Computed values

[r2SCAN meta-GGA] thallium dodecahydro-closo-dodecaborate (Fm3̄): average on-site harmonic force constant for thallium = 18 N/m, average on-site harmonic force constant for boron = 439 N/m, average on-site harmonic force constant for hydrogen = 147 N/m